Calculated properties

| Crystal | Space group | Case | Theory | Net spin on the atom (in its Voronoi cell) [electrons] | Net s spin on the atom (in its PAW sphere) [electrons] | Net p spin on the atom (in its PAW sphere) [electrons] |
|---|---|---|---|---|---|---|
| diamond cubic Si | Fd-3m | Ga on Si's site next to Ga on Si's site, charge -1, spin 1/2, about D3d symmetry, nucleus: Si with 4 Si at 2.35 to 2.36 Å, 5.87 Å from the atom with the most spin, mean of 6 alike | DFT-HSE06 | 0.012 | 0.001 | 0.005 |